DFT results

Q: What does HSE06 hybrid DFT give for C<sub>22</sub>H<sub>18</sub>CuN<sub>10</sub>O<sub>14</sub>S<sub>4</sub>(001) (P-1) (terminated by H (out of COH) over a half-occupied layer of C, H (out of NH), NH, a half-occupied layer of C, N (out of ON), H, H (out of OH) and H, from the bulk band edges)?
A: The ionization energy is 6.73 eV.

Q: What does HSE06 hybrid DFT give for the Ge<sub>Y</sub> defect in cubic Y<sub>2</sub>O<sub>3</sub> (Ia-3) (remark: some electrons of Ge_Y(-2) may be the host's own; some electrons of Ge_Y(-3) may be the host's own)?
A: The (2-/3-) defect level above the top of the valence band is 5.28 eV and the (2-/3-) defect level below the bottom of the conduction band is 0.38 eV.

Task: estimate the r2SCAN with HSE06 band edges result for the Sb<sub>Bi</sub> defect in half-Heusler ZrCoBi (growth conditions giving the lowest defect formation energy).
Answer: defect formation energy of the 0 charge state for E<sub>F</sub> at the valence band edge -0.06 eV

Q: What does r2SCAN meta-GGA give for the (103) facet of CeRu2P2 (I4/mmm, tetragonal) (Ru termination above P)?
A: The E<sub>surf</sub> is 1.29 J m⁻².

Task: estimate the HSE06 hybrid DFT result for C on O's site next to S on O's site in monoclinic HfO2 (P21/c) (remark: C_O–S_O(+4) may not be converged; a level of C_O–S_O may be missing).
Answer: (4+/2+) defect level above the top of the valence band 2.49 eV and (4+/2+) defect level below the bottom of the conduction band 3.20 eV

Q: What does r2SCAN with HSE06 band edges give for the V<sub>S</sub> defect in Tl<sub>3</sub>BS<sub>3</sub> (P2<sub>1</sub>/m) (Wyckoff position 4f (0.25, 0.59, 0.18)) (remark: further charges may be stable)?
A: The (2+/0) defect level above the top of the valence band is 1.45 eV and the (2+/0) defect level below the bottom of the conduction band is 0.30 eV.

Q: What does r2SCAN+rVV10 with HSE06 band edges give for O on I's site in PtI3 (C2/c) (site 8f at 0.14 0.1 0.12)?
A: The (0/-) defect level above the top of the valence band is 0.67 eV and the (0/-) defect level below the bottom of the conduction band is 0.33 eV.

Task: estimate the r2SCAN meta-GGA result for LaGe<sub>5</sub>(011) (Immm) (terminated by a half-occupied layer of La over Ge).
Answer: work function φ 2.84 eV

Q: What does r2SCAN+U give for the V(Y)⁰ defect in mullite-type YMn2O5 (Y-rich limit)?
A: The defect formation energy is 12.67 eV.

Task: estimate the HSE06 hybrid DFT result for interstitial H in rock-salt RbH (Fm-3m).
Answer: (+/-) defect level above the top of the valence band 2.73 eV and (+/-) defect level below the bottom of the conduction band 1.17 eV

Task: estimate the r2SCAN+rVV10 result for a self-trapped electron in Ba2CaBi2 (Cmc21) (remark: no self-trapped carrier was found).
Answer: E<sub>ST</sub> 0.00 eV

Task: estimate the r2SCAN meta-GGA result for the (111) surface of Pd2MnSn (Fm-3m) (ending in Mn over Pd).
Answer: work function φ 3.70 eV

Task: estimate the r2SCAN with HSE06 band edges result for the Cu<sub>i</sub> defect in Sn<sub>2</sub>O(SO<sub>4</sub>) (P-42<sub>1</sub>c) (growth conditions giving the lowest defect formation energy) (remark: further charges may be stable).
Answer: E<sub>form</sub> (E<sub>F</sub> at midgap) 2.03 eV

Q: What does r2SCAN with HSE06 band edges give for the H<sub>i</sub> defect in MgSeO<sub>4</sub> (Pnma)?
A: The no. of unpaired electrons for defect charge +1 is 0.00, the no. of unpaired electrons for defect charge 0 is 1 and the no. of unpaired electrons for defect charge -1 is 0.00.

Q: What does r2SCAN+rVV10 with HSE06 band edges give for the Mg<sub>i</sub> defect in BaMg<sub>2</sub>Bi<sub>2</sub> (P-3m1) (growth conditions giving the lowest defect formation energy) (remark: further charges may be stable)?
A: The E<sub>form</sub> (E<sub>F</sub> at midgap) is 0.74 eV.

Task: estimate the r2SCAN+U result for the (102) surface of Co2V2O5(SeO3)2 (P21/m) (ending in O over O, 3 O, O4Se, Co2V2O2 and Se).
Answer: E<sub>surf</sub> 0.43 J m⁻²

Q: What does r2SCAN meta-GGA give for NiCN<sub>2</sub>(10-10) (P6<sub>3</sub>/mmc) (terminated by CN<sub>2</sub> over 2 Ni, from the bulk band edges)?
A: The electron affinity is 4.18 eV.

Task: estimate the r2SCAN with HSE06 band edges result for Mg on Li's site in Li2HfO3 (C2/c) (site 4e at 0 0.24 0.25) (remark: further charges may be stable).
Answer: PL FWHM (300 K, hole capture, initial charge 0) 0.75 eV

Q: What does r2SCAN meta-GGA give for the (001) surface of GdRhIn2 (Cmcm) (ending in In over GdRh)?
A: The mean tensile surface stress (τ<sub>11</sub> + τ<sub>22</sub>)/2 is 2.0 N/m.

Task: estimate the HSE06 hybrid DFT result for the Si<sub>Hf</sub>–Sr<sub>Hf</sub> pair in HfZrO<sub>4</sub> (Pc) (modeled as an ordered alloy) (remark: the host may rearrange around Si_Hf–Sr_Hf(0)).
Answer: (0/2-) defect level above the top of the valence band 1.64 eV and (0/2-) defect level below the bottom of the conduction band 3.95 eV

Task: estimate the r2SCAN with HSE06 band edges result for a vanadium atom occupying a hafnium lattice site in Ca<sub>2</sub>HfO<sub>4</sub> (Pbam).
Answer: no. of unpaired electrons for defect charge +1 0.00, no. of unpaired electrons for defect charge 0 1, no. of unpaired electrons for defect charge -1 2 and no. of unpaired electrons for defect charge -2 3

Q: What does r2SCAN meta-GGA give for the (112) surface of NiPt3 (I4/mmm) (ending in NiPt3 over NiPt3)?
A: The mean tensile surface stress (τ<sub>11</sub> + τ<sub>22</sub>)/2 is 3.5 N/m.

Q: What does r2SCAN meta-GGA give for the Sr<sub>La</sub>–V<sub>Al</sub> pair in rhombohedral perovskite LaAlO<sub>3</sub>?
A: The binding energy E<sub>b</sub> (Sr<sub>La</sub> (q = -1) + V<sub>Al</sub> (q = -3) -> (Sr<sub>La</sub>–V<sub>Al</sub>) (q = -4), positive means attraction) is -0.40 eV.

Q: What does r2SCAN meta-GGA give for CaZnOS(10-10) (P6<sub>3</sub>mc) (terminated by a half-occupied layer of Zn<sub>2</sub>O<sub>2</sub> over CaS, from the bulk band edges)?
A: The electron affinity is 2.12 eV.